Computed values

Formula & Space group & Theory & Result \\
\hline
Se₂IBr & C2/c & r2SCAN+rVV10 & ⟨q_Bader⟩(Se) 0.06 e; ⟨q_Bader⟩(I) 0.05 e; ⟨q_Bader⟩(Br) -0.17 e \\
Ta₂Mn₃Al & P6₃/mmc & DFT (r2SCAN) & ⟨q_Bader⟩(Ta) 0.57 e; ⟨q_Bader⟩(Mn) -0.69 e; ⟨q_Bader⟩(Al) 0.93 e \\
CaTiSeO6 & P-31c & DFT (r2SCAN) & ⟨q_Bader⟩(Ca) 1.68 e; ⟨q_Bader⟩(Ti) 2.34 e; ⟨q_Bader⟩(Se) 2.95 e; ⟨q_Bader⟩(O) -1.16 e \\
RuIrF₆ & R3̄ & DFT (r2SCAN) & ⟨q_Bader⟩(Ru) 1.83 e; ⟨q_Bader⟩(Ir) 1.81 e; ⟨q_Bader⟩(F) -0.61 e \\
K₄CdAs₂ & R3̄m & r2SCAN+rVV10 & ⟨q_Bader⟩(K) 0.75 e; ⟨q_Bader⟩(Cd) -0.06 e; ⟨q_Bader⟩(As) -1.47 e \\
MgHf₃Mn₂ & P4/mmm & DFT (r2SCAN) & ⟨q_Bader⟩(Hf) 0.68 e; ⟨q_Bader⟩(Mn) -1.45 e \\
LaIn4SnS8 & R3m & r2SCAN+rVV10 & ⟨q_Bader⟩(La) 1.99 e; ⟨q_Bader⟩(In) 1.32 e; ⟨q_Bader⟩(Sn) 1.04 e; ⟨q_Bader⟩(S) -1.04 e \\
Ba₄PdAg₂ & C2/m & DFT (r2SCAN) & ⟨q_Bader⟩(Ba) 0.93 e; ⟨q_Bader⟩(Pd) -1.64 e; ⟨q_Bader⟩(Ag) -1.04 e \\
Y3Ni8Zn & R3m & DFT (r2SCAN) & ⟨q_Bader⟩(Y) 1.54 e; ⟨q_Bader⟩(Ni) -0.58 e; ⟨q_Bader⟩(Zn) 0.02 e \\
ScZrMn17 & P1 & DFT (r2SCAN) & ⟨q_Bader⟩(Sc) 1.57 e; ⟨q_Bader⟩(Zr) 1.40 e; ⟨q_Bader⟩(Mn) -0.17 e \\
Sr₂Au₅Al₃ & Ibam & DFT (r2SCAN) & ⟨q_Bader⟩(Sr) 1.45 e; ⟨q_Bader⟩(Au) -1.56 e; ⟨q_Bader⟩(Al) 1.63 e \\
K₂MgS₂ & Ibam & r2SCAN+rVV10 & ⟨q_Bader⟩(K) 0.81 e; ⟨q_Bader⟩(Mg) 1.65 e; ⟨q_Bader⟩(S) -1.63 e \\
HfZr₂Ni₂Pd₂P₄ & Pm & DFT (r2SCAN) & ⟨q_Bader⟩(Hf) 1.80 e; ⟨q_Bader⟩(Zr) 1.70 e; ⟨q_Bader⟩(Ni) -0.14 e; ⟨q_Bader⟩(Pd) -0.39 e; ⟨q_Bader⟩(P) -1.04 e \\
Fr3Pu2Cl8 & P-1 & r2SCAN+U & ⟨q_Bader⟩(Fr) 0.89 e; ⟨q_Bader⟩(Pu) 1.84 e; ⟨q_Bader⟩(Cl) -0.79 e \\
Hf₂NbMn₃ & Amm2 & DFT (r2SCAN) & ⟨q_Bader⟩(Hf) 1.10 e; ⟨q_Bader⟩(Nb) -0.39 e; ⟨q_Bader⟩(Mn) -0.60 e \\
LaAu₃Zn & Pnma & DFT (r2SCAN) & ⟨q_Bader⟩(La) 1.69 e; ⟨q_Bader⟩(Au) -0.68 e; ⟨q_Bader⟩(Zn) 0.34 e \\